Simulation summary

We ran r²SCAN on BaPdZn₂ (space group R3m) and found that its E_form is -0.47 eV/atom.
When TiPdPt₁₄ (space group P4/mmm) is calculated with r²SCAN, the E_form is -0.26 eV/atom.
We ran r²SCAN on (NH₄)₃Ga₂(PO₄)₃ (space group C2/c) and found that its E_form is -1.47 eV/atom.
We ran r²SCAN on HfPd6In5 (space group Cmmm) and found that its E_form is -0.62 eV/atom.
When Sc2O2S (space group Fddd) is calculated with r²SCAN, the E_form is -3.26 eV/atom. As measured, Sc2O2S (hexagonal, P63/mmc) has a formation enthalpy of -1828 kJ/mol (298 K).
When Ba₂ScTaS₆ (space group P2₁/c) is calculated with r²SCAN, the E_form is -1.97 eV/atom.
We ran r²SCAN on Hf₂NbRu₅B₂ (space group P4/mbm) and found that its E_form is -0.71 eV/atom.
We ran r2SCAN+rVV10 on NH₄Br phase IV and found that its E_form is -0.60 eV/atom. In the lab, NH4Br (solid, Pm-3m) shows a formation enthalpy of -64.61 kcal/mol (298 K).
When Ba₃Pd₂Bi₇ (space group Cmmm) is calculated with r2SCAN+rVV10, the E_form is -0.67 eV/atom.
When CdSeF₆ (space group R3̄) is calculated with r²SCAN, the E_form is -1.94 eV/atom.
When Sr₂AgAu₂ (space group Immm) is calculated with r²SCAN, the E_form is -0.64 eV/atom.
We ran r²SCAN on Nb12IrPt3 (space group Pmmm) and found that its E_form is -0.47 eV/atom.
We ran r²SCAN on Hf₃Al (space group Pm3̄m) and found that its E_form is -0.24 eV/atom.
When BaHfS₃ (space group R3̄) is calculated with r2SCAN+rVV10, the E_form is -2.08 eV/atom.
When LuGeTe₃ (space group P3̄1m) is calculated with r2SCAN+rVV10, the E_form is -0.82 eV/atom.
When Al₂GeTe (space group I4̄2d) is calculated with r2SCAN+rVV10, the E_form is -0.25 eV/atom.
We ran r²SCAN on Cu2TiSn (space group Pmmn) and found that its E_form is -0.08 eV/atom.
We ran r²SCAN on La₅Ru₂Pt (space group I4/mcm) and found that its E_form is -0.51 eV/atom.
When YNiB₄ (space group Pbam) is calculated with r²SCAN, the E_form is -0.57 eV/atom.
When LiLaNiSn (space group F-43m) is calculated with r²SCAN, the E_form is -0.54 eV/atom.
We ran r²SCAN on CsAuSiH₆ (space group P1) and found that its E_form is -0.12 eV/atom.
We ran r²SCAN on Rb₂CuRhCl₆ (space group Fm3̄m) and found that its E_form is -1.39 eV/atom.
We ran r2SCAN+rVV10 on RaPuCl₆ (space group R3̄) and found that its E_form is -2.41 eV/atom.
When Hf₄Co₃Ru (space group I4/mmm) is calculated with r²SCAN, the E_form is -0.50 eV/atom.